Simulation summary

formula & space group & functional & paramagnetic Curie–Weiss temperature [K] \\
\hline
Hf$_2$FeP & P2$_1$/m & r2SCAN meta-GGA & 214 \\